| Formula | Case | Method | Remark | Result |
|---|---|---|---|---|
| decomposition of adsorbed CH3C to adsorbed CH3 and adsorbed atomic carbon on Al-terminated Al3Ta(110) | - | harmonic transition-state theory on optB88-vdW//rev-vdW-DF2 | the same calculation in rev-vdW-DF2 missed its lab check on barriers | decadic logarithm of the forward rate coefficient in s⁻¹ at 200 °C -7.1; decadic logarithm of the forward rate coefficient in s⁻¹ at 300 °C -3.5; decadic logarithm of the forward rate coefficient in s⁻¹ at 400 °C -1.0 |
| the reaction acac* + H2O* → Hacac* + OH* on Mo(110) | Hacac: acetylacetone (enol), acac: acetylacetonate | harmonic transition-state theory on r2SCAN+rVV10//rev-vdW-DF2 | the same calculation in rev-vdW-DF2 missed its lab check on barriers | lg(kf/s⁻¹) at 200 °C, site-normalised, unit coverages 10.4; lg(kf/s⁻¹) at 300 °C, site-normalised, unit coverages 10.5; lg(kf/s⁻¹) at 400 °C, site-normalised, unit coverages 10.5; common logarithm of the rate constant of the back reaction in s⁻¹ per site, at 300 °C and unit coverages 9.6 |
| Ru(10-11): cyclo[C(CH2CH3)CH(O)CHCHCHCH]* → cyclo[C(CH2CH2)CH(O)CHCHCHCH]* + H* | - | harmonic transition-state theory on rev-vdW-DF2 | this method missed its lab check on barriers | decadic logarithm of the forward rate coefficient in s⁻¹ at 200 °C 7.5; decadic logarithm of the forward rate coefficient in s⁻¹ at 300 °C 8.3; decadic logarithm of the forward rate coefficient in s⁻¹ at 400 °C 8.8; common logarithm of the rate constant of the back reaction in s⁻¹ per site, at 300 °C and unit coverages 4.8 |
| the reaction Si3H8* → SiH3SiH2* + SiH3* on Si-terminated CoSi2(111) precovered with 16.1 Si per nm² | 1.12 nm² cell | harmonic transition-state theory on RPBE//rev-vdW-DF2 | the reactant is unbound in this method, so this means little | decadic logarithm of the forward rate coefficient in s⁻¹ at 200 °C 0.2; decadic logarithm of the forward rate coefficient in s⁻¹ at 300 °C 2.3; decadic logarithm of the forward rate coefficient in s⁻¹ at 400 °C 3.7 |
| formation of AlCl2* and N(CH3)2* from Al(N(CH3)2)Cl2* on the RuAl(100) surface terminated by aluminum | - | harmonic transition-state theory on RPBE//rev-vdW-DF2 | - | decadic logarithm of the forward rate coefficient in s⁻¹ at 200 °C 1.7; decadic logarithm of the forward rate coefficient in s⁻¹ at 300 °C 3.8; decadic logarithm of the forward rate coefficient in s⁻¹ at 400 °C 5.3; common logarithm of the rate constant of the back reaction in s⁻¹ per site, at 300 °C and unit coverages 10.8; log10 of the reactive sticking probability at 300 °C -0.9 |
| splitting of SiBrCH3* into CH3* and SiBr* on the TaSi2(10-12) surface with silicon as the outermost layer | - | harmonic transition-state theory on RPBE//rev-vdW-DF2 | a lower path, on which other bonds change too, may exist | decadic logarithm of the forward rate coefficient in s⁻¹ at 200 °C -1.8; decadic logarithm of the forward rate coefficient in s⁻¹ at 300 °C 0.7; decadic logarithm of the forward rate coefficient in s⁻¹ at 400 °C 2.5; common logarithm of the rate constant of the back reaction in s⁻¹ per site, at 300 °C and unit coverages -0.4 |
| reaction HBr* → Br* + H* on Si-terminated C54-TiSi2(111) precovered with 8.8 Br per nm² | cell cross-section 1.36 nm^2 | harmonic transition-state theory on optB88-vdW//rev-vdW-DF2 | the same calculation in rev-vdW-DF2 missed its lab check on clean surfaces' barriers; the surface itself rearranges; an adsorbed state may be short-lived; the layer has a lower arrangement that the search missed; the layer rearranges into a higher form than its reference, and a lower one may exist; the search may have missed a lower arrangement of the layer; may include a further rebuilding of the surface; the layer is metastable | decadic logarithm of the forward rate coefficient in s⁻¹ at 200 °C 3.0; decadic logarithm of the forward rate coefficient in s⁻¹ at 300 °C 4.6; decadic logarithm of the forward rate coefficient in s⁻¹ at 400 °C 5.8 |
| the reaction CH3N(C)CH2CNCH* + O* → CH3N(C)CH2CNC* + OH* on Ni(111) | - | harmonic transition-state theory on RPBE//rev-vdW-DF2 | - | lg(kf/s⁻¹) at 200 °C, site-normalised, unit coverages 0.3; lg(kf/s⁻¹) at 300 °C, site-normalised, unit coverages 2.6; lg(kf/s⁻¹) at 400 °C, site-normalised, unit coverages 4.2; common logarithm of the rate constant of the back reaction in s⁻¹ per site, at 300 °C and unit coverages 2.8 |
| breakdown of SiH2CH2CHCH2 already adsorbed on Ni/Si-terminated NiSi(111) into CH2CHCH2* and SiH2* | - | harmonic transition-state theory on optB88-vdW//rev-vdW-DF2 | the same calculation in rev-vdW-DF2 missed its lab check on barriers | decadic logarithm of the forward rate coefficient in s⁻¹ at 200 °C 1.4; decadic logarithm of the forward rate coefficient in s⁻¹ at 300 °C 3.3; decadic logarithm of the forward rate coefficient in s⁻¹ at 400 °C 4.6; common logarithm of the rate constant of the back reaction in s⁻¹ per site, at 300 °C and unit coverages -1.0 |
| the reaction WOCl4* + Si* → WOCl3* + SiCl* on Si-terminated tetragonal WSi2(112) | - | harmonic transition-state theory on r2SCAN+rVV10//rev-vdW-DF2 | the same calculation in rev-vdW-DF2 missed its lab check on barriers; the saddle has no imaginary mode on a rigid slab; the barrier may be far too high, as the path may not begin at the reactant's lowest pose | lg(kf/s⁻¹) at 200 °C, site-normalised, unit coverages 7.0; lg(kf/s⁻¹) at 300 °C, site-normalised, unit coverages 7.9; lg(kf/s⁻¹) at 400 °C, site-normalised, unit coverages 8.5 |
| reaction H2O* + O* → 2 OH* on Si-terminated tetragonal MoSi2(112) precovered with 14.5 O per nm² | cell cross-section 1.24 nm^2 | harmonic transition-state theory on rev-vdW-DF2 | this method missed its lab check on clean surfaces' barriers; the surface itself rearranges; the layer has a lower arrangement that the search missed; the layer rearranges into a lower form than its reference; may include a further rebuilding of the surface | lg(kf/s⁻¹) at 200 °C, site-normalised, unit coverages 11.8; lg(kf/s⁻¹) at 300 °C, site-normalised, unit coverages 12.0; lg(kf/s⁻¹) at 400 °C, site-normalised, unit coverages 12.2 |
| reaction CH3CHCHC* → CH2CHCHC* + H* on Si-terminated ZrSi2(021) (axes c < a < b) | - | harmonic transition-state theory on r2SCAN+rVV10//rev-vdW-DF2 | the same calculation in rev-vdW-DF2 missed its lab check on barriers | decadic logarithm of the forward rate coefficient in s⁻¹ at 200 °C -0.9; decadic logarithm of the forward rate coefficient in s⁻¹ at 300 °C 1.6; decadic logarithm of the forward rate coefficient in s⁻¹ at 400 °C 3.4; common logarithm of the rate constant of the back reaction in s⁻¹ per site, at 300 °C and unit coverages -2.5 |
| the reaction SiH3CH2CHCH2* → SiH2CH2CHCH2* + H* on Si-terminated MnP-type RhSi(011) (axes b < a < c) | - | harmonic transition-state theory on rev-vdW-DF2 | this method missed its lab check on barriers; it probably has a faster way to split; the saddle is mainly another motion than the bond's breaking | decadic logarithm of the forward rate coefficient in s⁻¹ at 200 °C 10.9; decadic logarithm of the forward rate coefficient in s⁻¹ at 300 °C 11.2; decadic logarithm of the forward rate coefficient in s⁻¹ at 400 °C 11.4; common logarithm of the rate constant of the back reaction in s⁻¹ per site, at 300 °C and unit coverages 2.1; log10 of the reactive sticking probability at 300 °C 0.0 |
| splitting of Al(CH3)ClI* into AlClI* and CH3* on the Al3Ti(110) surface with aluminum as the outermost layer | - | harmonic transition-state theory on RPBE//rev-vdW-DF2 | - | decadic logarithm of the forward rate coefficient in s⁻¹ at 200 °C 8.2; decadic logarithm of the forward rate coefficient in s⁻¹ at 300 °C 8.9; decadic logarithm of the forward rate coefficient in s⁻¹ at 400 °C 9.4; common logarithm of the rate constant of the back reaction in s⁻¹ per site, at 300 °C and unit coverages 10.1; log10 of the reactive sticking probability at 300 °C -0.5 |
| CH2NH2* → CH2* + NH2* step on the Si-terminated PtSi(011) surface, indexed with b < a < c | - | harmonic transition-state theory on RPBE//rev-vdW-DF2 | - | decadic logarithm of the forward rate coefficient in s⁻¹ at 200 °C 6.6; decadic logarithm of the forward rate coefficient in s⁻¹ at 300 °C 7.8; decadic logarithm of the forward rate coefficient in s⁻¹ at 400 °C 8.7; common logarithm of the rate constant of the back reaction in s⁻¹ per site, at 300 °C and unit coverages 2.4 |
| reaction TiCpCl2* → TiCpCl* + Cl* on Al-terminated γ-TiAl(110) | - | harmonic transition-state theory on r2SCAN+rVV10//rev-vdW-DF2 | the same calculation in rev-vdW-DF2 missed its lab check on barriers; the energy of spin polarization is rev-vdW-DF2's; the slab's lower magnetic state isn't used | decadic logarithm of the forward rate coefficient in s⁻¹ at 200 °C 9.4; decadic logarithm of the forward rate coefficient in s⁻¹ at 300 °C 10.0; decadic logarithm of the forward rate coefficient in s⁻¹ at 400 °C 10.5; common logarithm of the rate constant of the back reaction in s⁻¹ per site, at 300 °C and unit coverages 11.1 |
| surface reaction CH3NC(CH3)NC(ads) + O(ads) → CH2NC(CH3)NC(ads) + OH(ads) on Ir(111) | - | harmonic transition-state theory on optB88-vdW//rev-vdW-DF2 | the same calculation in rev-vdW-DF2 missed its lab check on barriers | lg(kf/s⁻¹) at 200 °C, site-normalised, unit coverages 0.4; lg(kf/s⁻¹) at 300 °C, site-normalised, unit coverages 2.5; lg(kf/s⁻¹) at 400 °C, site-normalised, unit coverages 4.0; common logarithm of the rate constant of the back reaction in s⁻¹ per site, at 300 °C and unit coverages 1.9 |
| *CH3CH2CH2 → *CH3CH2CH + *H over Rh(111) | - | harmonic transition-state theory on optB88-vdW//rev-vdW-DF2 | the same calculation in rev-vdW-DF2 missed its lab check on barriers | decadic logarithm of the forward rate coefficient in s⁻¹ at 200 °C 10.9; decadic logarithm of the forward rate coefficient in s⁻¹ at 300 °C 11.3; decadic logarithm of the forward rate coefficient in s⁻¹ at 400 °C 11.5; common logarithm of the rate constant of the back reaction in s⁻¹ per site, at 300 °C and unit coverages 7.6 |
| the reaction Ti(NH3)F4* → Ti(NH3)F3* + F* on N/Ti-terminated TiN(100) | - | harmonic transition-state theory on rev-vdW-DF2 | this method missed its lab check on barriers | decadic logarithm of the forward rate coefficient in s⁻¹ at 200 °C -3.7; decadic logarithm of the forward rate coefficient in s⁻¹ at 300 °C -1.1; decadic logarithm of the forward rate coefficient in s⁻¹ at 400 °C 0.8 |
| the reaction CH2* + O* → CH* + OH* on W(110) | - | harmonic transition-state theory on r2SCAN+rVV10//rev-vdW-DF2 | the same calculation in rev-vdW-DF2 missed its lab check on barriers | lg(kf/s⁻¹) at 200 °C, site-normalised, unit coverages 0.8; lg(kf/s⁻¹) at 300 °C, site-normalised, unit coverages 2.9; lg(kf/s⁻¹) at 400 °C, site-normalised, unit coverages 4.4; common logarithm of the rate constant of the back reaction in s⁻¹ per site, at 300 °C and unit coverages 6.1 |
| the reaction NbF5* + SiH3* → NbF4* + SiH3F* on Si-terminated NbSi2(10-12) | - | harmonic transition-state theory on r2SCAN+rVV10//rev-vdW-DF2 | the same calculation in rev-vdW-DF2 missed its lab check on barriers; the saddle is only one stage's, and another may be higher; a lower path, on which other bonds change too, may exist; DFT didn't follow the whole path | lg(kf/s⁻¹) at 200 °C, site-normalised, unit coverages 2.3; lg(kf/s⁻¹) at 300 °C, site-normalised, unit coverages 4.2; lg(kf/s⁻¹) at 400 °C, site-normalised, unit coverages 5.5; common logarithm of the rate constant of the back reaction in s⁻¹ per site, at 300 °C and unit coverages -1.0 |
| SiCl2CH3(ads) → SiClCH3(ads) + Cl(ads) on Si-terminated NiSi2(111) | - | harmonic transition-state theory on optB88-vdW//rev-vdW-DF2 | the same calculation in rev-vdW-DF2 missed its lab check on barriers | decadic logarithm of the forward rate coefficient in s⁻¹ at 200 °C 2.4; decadic logarithm of the forward rate coefficient in s⁻¹ at 300 °C 4.2; decadic logarithm of the forward rate coefficient in s⁻¹ at 400 °C 5.4; common logarithm of the rate constant of the back reaction in s⁻¹ per site, at 300 °C and unit coverages 5.2 |
| reaction SiCl* → Cl* + Si* on Sc/Si-terminated ScSi(010) (axes c < a < b) | - | harmonic transition-state theory on RPBE//rev-vdW-DF2 | a bond is so stretched that an adsorbate may be little more than its pieces | decadic logarithm of the forward rate coefficient in s⁻¹ at 200 °C 12.6; decadic logarithm of the forward rate coefficient in s⁻¹ at 300 °C 12.5; decadic logarithm of the forward rate coefficient in s⁻¹ at 400 °C 12.5 |
| the reaction CHNH* → HCN* + H* on Si-terminated HfSi(210) (axes b < c < a) | - | harmonic transition-state theory on r2SCAN+rVV10//rev-vdW-DF2 | the same calculation in rev-vdW-DF2 missed its lab check on barriers | decadic logarithm of the forward rate coefficient in s⁻¹ at 200 °C 0.2; decadic logarithm of the forward rate coefficient in s⁻¹ at 300 °C 2.6; decadic logarithm of the forward rate coefficient in s⁻¹ at 400 °C 4.2; common logarithm of the rate constant of the back reaction in s⁻¹ per site, at 300 °C and unit coverages 2.8 |